First-principles data

DFT-LDA predicts that a neutral indium antisite on the scandium site (site 3 of 5) in GaIn2Sc5N8 (space group Cm, no. 8) (32-atom cell, chemical potentials of the pure elements) (remark: doubtful: it includes the strain energy of another functional's geometry) has a formation energy E_f of 4.8 eV. rev-vdW-DF2 predicts that a neutral fluorine interstitial defect in Zn4Mg3S7 (space group Cm, no. 8) (42-atom cell, chemical potentials of the pure elements) (remark: doubtful: it includes the strain energy of another functional's geometry) has a formation energy E_f of -2.3 eV. DFT (PBEsol) predicts that a neutral bismuth antisite on the arsenic site in BiPd5As (space group P4/mmm, no. 123) (28-atom cell, chemical potentials of the pure elements) has a formation energy E_f of 1.6 eV. PET-OMat-S (machine-learned potential) gives a neutral arsenic antisite on the aluminum site (site 2 of 2) in AlBAs2 (space group R3m, no. 160) (72-atom cell, chemical potentials of the pure elements) a formation energy E_f of 1.8 eV. PBEsol+D3(BJ) gives a neutral selenium vacancy in LiAlSe2 (lithium aluminum selenide) (space group I-42d, no. 122) (32-atom cell, chemical potentials of the pure elements) (remark: doubtful: it includes the strain energy of another functional's geometry) a formation energy E_f of 3.5 eV. r2SCAN meta-GGA predicts that a neutral H vacancy in LiF2H (space group P63/mmc) (32-atom cell, from the pure elements) has a formation energy E_f of 4.0 eV. r2SCAN+rVV10 predicts that a neutral germanium antisite on the nickel site in Ni4TiHf2Ge4 (space group Immm, no. 71) (33-atom cell, chemical potentials of the pure elements) (remark: doubtful: it includes the strain energy of another functional's geometry) has a formation energy E_f of 2.4 eV. GAM predicts that a neutral plutonium vacancy in PtPu (space group Cmcm, no. 63) (in the platinum-rich limit, using a cell of 24 atoms) (remark: doubtful: it includes the strain energy of another functional's geometry) has a formation energy E_f of 1.6 eV. PET-OMat-S (machine-learned potential) gives a neutral In vacancy in Y5InAl2 (space group Fmmm) (32-atom cell, from the pure elements) a formation energy E_f of 2.5 eV. PET-MAD-S 1.6 (machine-learned potential) predicts that a neutral niobium vacancy (site 2 of 3) in PtNb7 (space group R-3m, no. 166) (in the platinum-rich limit, using a cell of 32 atoms) has a formation energy E_f of 1.6 eV. HSE06 hybrid DFT predicts that a neutral aluminum vacancy in AlFe2Mn (space group F-43m, no. 216) (32-atom cell, chemical potentials of the pure elements) (remark: doubtful: it includes the strain energy of another functional's geometry) has a formation energy E_f of 0.7 eV. r2SCAN meta-GGA gives a neutral copper interstitial defect in KAs4O6Br (space group P6/mmm, no. 191) (36-atom cell, chemical potentials of the pure elements) a formation energy E_f of 2.6 eV. r2SCAN meta-GGA gives a neutral Zn interstitial in Ba3ZnO4 (space group R-3c) (32-atom cell, from the pure elements) a formation energy E_f of 2.7 eV. DFT (PBEsol) predicts that a neutral gold vacancy in AuAgBaS2 (space group C2/m, no. 12) (30-atom cell, chemical potentials of the pure elements) has a formation energy E_f of 0.8 eV. r2SCAN meta-GGA gives a neutral cobalt antisite on the nickel site (site 1 of 3) in Ni5Co3 (space group P2/m, no. 10) (in the nickel-rich limit, using a cell of 32 atoms) a formation energy E_f of 0.1 eV. rVV10 gives a neutral native gallium interstitial in Ga7InSe5S3 (space group P3m1, no. 156) (48-atom cell, chemical potentials of the pure elements) a formation energy E_f of 1.4 eV. DFT (PBEsol) gives a neutral barium vacancy (4-fold site) in BiBa5As2 (space group I4/mcm, no. 140) (32-atom cell, chemical potentials of the pure elements) (remark: doubtful: it relaxed to a cell whose proportions differ from the given one's by over 8%) a formation energy E_f of 1.0 eV. r2SCAN meta-GGA gives a neutral germanium vacancy in HfGeO4 (hafnium germanate) (space group P4/nbm, no. 125) (48-atom cell, chemical potentials of the pure elements) a formation energy E_f of 11.9 eV. rSCAN gives a neutral aluminum antisite on the hafnium site in Al5CoHf (space group P4/mmm, no. 123) (28-atom cell, chemical potentials of the pure elements) (remark: doubtful: it includes the strain energy of another functional's geometry) a formation energy E_f of 2.5 eV. HSE06 hybrid DFT gives a neutral Cl interstitial in KNiIrCl6 (space group P312) (27-atom cell, from the pure elements) (remark: doubtful: it includes the strain energy of another functional's geometry) a formation energy E_f of 1.4 eV. HSE06 hybrid DFT gives a neutral magnesium vacancy in Y3MgN (space group Pm-3m, no. 221) (40-atom cell, chemical potentials of the pure elements) (remark: doubtful: it includes the strain energy of another functional's geometry) a formation energy E_f of 2.5 eV. PET-MAD-S 1.6 (machine-learned potential) gives a neutral hafnium vacancy in Zn2Ir4TiHf (space group P4/mmm, no. 123) (32-atom cell, chemical potentials of the pure elements) a formation energy E_f of 4.8 eV. HSE06 hybrid DFT predicts that a neutral Ti vacancy in Ti2TaRu6Al3 (space group P-3m1) (36-atom cell, from the pure elements) (remark: doubtful: it includes the strain energy of another functional's geometry) has a formation energy E_f of 6.1 eV. r2SCAN meta-GGA gives a neutral niobium vacancy (next to 3 Nb, 12 V and 1 Zr) in V8Nb3Zr (space group P3m1, no. 156) (36-atom cell, chemical potentials of the pure elements) a formation energy E_f of 5.5 eV.